DFT results

Task: estimate the vdW-DF-cx result for CaPbTe2 (P4/mmm) (remark: doubtful: the differences between the cells may be largely numerical noise or rounding).
Answer: compression modulus 48 GPa